Calculated properties

formula & symmetry & case & functional & remark & result \\
\hline
gaseous WF2(OH) & - & name: difluoro(hydroxo)tungsten & G0W0@ωB97X-D3(BJ)//ωB97X-D3(BJ) & not checked against measurements; a ground state's spin is unsure & BE of occupied level 1 (levels counted from the highest, degeneracies grouped) 8.5 eV; BE of occupied level 2 (levels counted from the highest, degeneracies grouped) 9.5 eV; BE of occupied level 3 (levels counted from the highest, degeneracies grouped) 13.0 eV; BE of occupied level 4 (levels counted from the highest, degeneracies grouped) 13.4 eV; BE of occupied level 5 (levels counted from the highest, degeneracies grouped) 13.8 eV; BE of occupied level 6 (levels counted from the highest, degeneracies grouped) 14.8 eV \\
an O vacancy with added S near the interface of amorphous HfO2 on amorphous In2O3 & - & 2.4 Å into the amorphous In2O3 from interface 1 & HISS & one site in one model; the glass itself may hold the carrier; the passivant doesn't stay bonded at the defect; a nearby site is lower; a lower state of another sort isn't counted; includes a wider rearrangement of the stack; the same calculation in HSE06 missed its lab check & +6/+4 CTL referenced to the VBM of amorphous In2O3 2.69 eV \\
Y,Gd-codoped polar orthorhombic (Pca2_1) ZrO2 with Y on 3.12% and Gd on 3.12% of the cation sites and compensating vacancies on 1.56% of the O sites & - & σ = 0, Zr30YGdO63 SQS (one configuration), homogeneous P reversal through Pbcm, O anions traversing the metal planes & DFT (PBEsol) & not checked against measurements & transition-state energy for polarization switching, relative to the initial polar state 134.1 meV per formula unit; relative energy of the reversed state (initial state = 0, dopants not redistributed) 2.4 meV per formula unit; ½ΔP on switching, c-axis component 66.3 μC/cm² \\
In replacing Cu at the Σ5 (310) symmetric tilt boundary about [001] in the θ phase CuAl2 & - & 0.91 nm² per solute atom & RPBE & not checked against measurements & Rice-Wang ΔW_sep per solute, most favorable free-surface site on either side of the fracture (< 0 embrittling) -1.83 eV \\
OsAl & Pm-3m & vacancy-mediated migration of sodium, substitutional on the Al site, paired with V_Al & RPBE on r2SCAN geometries & not checked against measurements; a lower, disordered structure isn't counted; in the lowest pair an atom of Os has filled the Al vacancy and left its own site empty & vacancy–solute binding energy, positive for attraction 0.70 eV \\
thermal MoSi2 ALD cycle MoF5/purge/Si3H8/purge on Si-terminated hex-MoSi2(10-11) & - & doses: 10 Pa for 2 s then 100 Pa for 10 s, with 5 s purges & a mean-field microkinetic model on optB88-vdW//rev-vdW-DF2 (worse than guessing on published processes) & this model missed its lab check; some by-products' volatility is assumed; saturation is unsure, as dense layers rebuild the surface; a dose's limit may be the assumed depth at some temperatures & onset temperature of the ALD window in a scan from 50 to 400 °C 75 °C; upper temperature limit of the ALD window (scanned from 50 to 400 °C) 400 °C \\
ZrO2:In (Pca2₁, 6.25% cation-site substitution, 1.56% of O sites vacant for charge balance) & - & epitaxial constraint: polar phase (111), biaxial strain 0%, orientation of lowest energy for this phase, 1 SQS, Zr30In2O63 & r2SCAN+rVV10 & not checked against measurements & shortest pseudocubic lattice parameter 5.069 Å; intermediate-length cell edge in the pseudocubic setting 5.096 Å; longest pseudocubic lattice parameter 5.276 Å \\
MoP & P-6m2 & Pd migration by the vacancy mechanism, on P's site, paired with a vacancy of P & optB86b-vdW on r2SCAN geometries & not checked against measurements & vacancy–solute binding energy, positive for attraction 0.03 eV \\
hydroxylated wurtzite ZnO(0001) with a bridging OH density of 5.6 × 10¹⁴ cm⁻² & - & C atom (in C4H13N2Si; bonded to 3 H and N; one of 4 alike) of the adsorbed product of the step O-H* + SiH(NMe2)3 → O-SiH(NMe2)2* + HNMe2, adsorbed at an areal density of 0.92/nm² & HSE06 ΔSCF on r2SCAN+rVV10 geometries & not checked against measurements; the slab has an unscreened polarization field; the product may have lower forms & EB(C 1s) − EB(C 1s, C bonded to 3 H and N in gas-phase SiH(NMe2)3) -1.55 eV \\
V_C near the interface of SiO2 on the 4H polytype of SiC, (1-100) face & - & 4H-SiC region, 2.0 Å from interface no. 1, 4 Si in the site's first coordination shell & TASK & one site in one model; the defect moves or rebonds away from this site; the same calculation in HSE06 missed its lab check & thermodynamic charge-state transition energy (+1/0) measured from the valence band top of 4H-SiC 1.60 eV \\
wurtzite CdS (P63mc) with an In-for-Cd substitution level of 2.78%, 5.5×10²⁰ per cm³ & - & ordered neutral dopants, r2SCAN+rVV10 lattice parameters of the pristine host, spin-orbit coupling neglected & HSE06 on r2SCAN geometries & this method missed its lab check & optical bandgap increase with EF raised rigidly in the undoped host bands to give the same electron count 1.106 eV; m*_opt (undoped host, rigid bands, same electron concentration) 0.358 m0; rigid-band unscreened plasma energy of the pristine host at equal electron density 1.46 eV \\
aluminum diffusion along the (10-12)[1-210] symmetric tilt grain boundary in hexagonal close-packed ruthenium & - & - & DFT (PBEsol) & the same calculation in r2SCAN missed its lab check & segregation energy, E_seg, with respect to the most stable bulk site in Ru (negative for attraction) -0.61 eV \\